First-principles data

Calculations on C4H5NO4S (P-1, #2) (under biaxial strain of +2% in the (100) plane) with r2SCAN+D3(BJ) yield a theoretical direct band gap of 3.997 eV.
Calculations on SnMg3SeTe3 (R3m, #160) with GGA-PBEsol yield a formation energy of -0.75 eV/atom.
With SevenNet-l3i5 (machine-learned potential), we obtain for ZnHg2Mg2Te5 (I-4m2, #119) (under biaxial strain of +2% in the (001) plane) a strain-induced change in total energy of 2.940 meV/atom and a mean in-plane stress (negative in compression) of 0.678 GPa.
With rev-vdW-DF2, we obtain for AlCuNiMo (P4mm, #99) (remark: doubtful: it includes the strain energy of another functional's geometry) a formation energy of -0.17 eV/atom.
With HSE, we obtain for Hf6CoS2 (P-62m) a theoretical E_gap of 0.00 eV.
In experiments on Ga2O3 (β, C2/m), the smallest direct gap is 4.9 eV (ARPES). With PBE0@PBE, we obtain for CaIrO3-type gallium sesquioxide a theoretical direct band gap of 3.835 eV.
With r²SCAN, we obtain for Au5Hf3 (P4/mmm, #123) an average volume per atom of 18.5 A^3/atom.
Calculations on Sn7Si5 (Pm, #6) with MS-PBEl yield a formation energy of 0.17 eV/atom.
Calculations on Ti5Ga3 (Cmmm) with r2SCAN+SOC yield a mean density of states in a window of roughly ±0.2 eV centred on EF of 0.851 states/eV per atom.
With r2SCAN+rVV10, we obtain for SrMoNO2 (P4/mmm) a theoretical E_gap of 0.00 eV.
With PET-MAD-S 1.6 (machine-learned potential), we obtain for Al9Ag2Cu4 (C2/m, #12) a formation energy of -0.05 eV/atom.
Calculations on FeCuBr2I2 (P1, #1) (under biaxial strain of -1% in the (001) plane) with r2SCAN+rVV10 yield an average volume per atom of 30.9 A^3/atom.